DFT results

* monoclinic La2Mn2Si2C (C2/m, no. 12): r²SCAN theoretical band-gap energy 0.00 eV